According to HSE06 + SOC, conduction electrons in AsPRh (space group P2_1/c, no. 14) has a Seebeck coefficient at 300 K and a carrier concentration of 1e+18 cm⁻³ of -706 μV/K, a Seebeck coefficient at 300 K and a carrier concentration of 1e+19 cm⁻³ of -508 μV/K, a Seebeck coefficient at 300 K and a carrier concentration of 1e+20 cm⁻³ of -311 μV/K and a Seebeck coefficient at 300 K and a carrier concentration of 1e+21 cm⁻³ of -128 μV/K.